Calculated properties

With GFN1-xTB (tight binding), we obtain for CuPt-ordered InGaP2 in R3m (+3% biaxial strain in the (10-10) plane, other dimensions held) a total energy per atom referenced to zero strain of 21.21 meV atom⁻¹ and a half-trace of the in-plane stress tensor (compression negative) of 4.380 GPa.

Calculations on Mg<sub>2</sub>Sc<sub>2</sub>MoWO<sub>8</sub> in C2/m (+0.75% uniaxial strain along [010]) with PET-OMat-S (machine-learned potential) (remark: not the ground state; doubtful: it relaxed to a cell whose proportions differ from the given one's by over 8%) yield a total energy per atom referenced to zero strain of 0.386 meV atom⁻¹ and a uniaxial stress (tension positive) of 1.294 GPa.